Simulation summary

Within HSE06 on r²SCAN geometries, an O atom (bonded to 1 In and 2 Zn; 2.90 Å from the defect) at an O vacancy holding one H (charge -1; as H on metal; the missing O was bonded to 1 Ga and 3 Zn; nearest metals Ga at 1.7 Å, Zn at 1.8 Å, Zn at 2.1 Å, Ga at 3.7 Å and In at 3.7 Å) in InGaZnO4 in a low-density amorphous state at 4.75 g/cm³ (remark: such values missed their lab check; a learned potential made the glass; it may ionize in a larger cell; metals trap two of the electrons, and in HSE06 such forms are almost never as stable as charge +1) is found to have a NQCC C_Q for ¹⁷O of 5.12 MHz.